We ran PBE+D3(BJ) on PS3Zn in C2/m and found that its E_f is -0.51 eV/atom. When GeSi in I-4m2 is calculated with DFT (PBEsol), the a-axis length is 3.934 angstrom, the c-axis length is 16.63 angstrom, the theoretical density is 3.899 g/cm3, the nearest-neighbor distance averaged over all atoms is 2.396 angstrom and the shortest distance between non-H atoms is 2.374 angstrom. We ran DFT-LDA on a (100) slab of C54-Si2Ti (5.9 Å thin film) and found that its work function Φ is 4.00 eV. In the lab, Si2Ti (Fddd) shows a work function of 4 eV. When CdHg3Te4 in P-43m is calculated with PBE+D3, the ΔE_mix vs. F-43m HgTe and F-43m CdTe is 3.006 meV/atom. When a (100) slab of Mg4PdZn in C2/m (10.0 Å thin film) is calculated with DFT (PBEsol), the DOS within ~0.2 eV of EF is 0.343 states/eV per atom. When SiGe2 in C2221 is calculated with r2SCAN meta-GGA, the theoretical density is 4.805 g/cm3, the nearest-neighbor distance averaged over all atoms is 2.429 angstrom, the a-axis length is 8.272 angstrom, the unit-cell edge length b is 8.296 angstrom, the c-axis length is 6.983 angstrom and the mean bond length at the Ge site for 4-fold coordination is 2.459 angstrom. When As substituting for Te in Cd2SeTe in P-4m2 (under -2.4% of biaxial strain in the (001) plane, 1 in 8) is calculated with DFT (PBEsol), the a-axis length is 4.351 angstrom, the c-axis length is 6.424 angstrom, the mean distance between the dopant and its 4 nearest neighbours is 2.572 angstrom and the per-atom volume change ΔV/V0 is -0.823 %. When Mo4SSe7 in Cm is calculated with r²SCAN+D3(BJ), the average spacing between neighboring layers is 6.458 angstrom.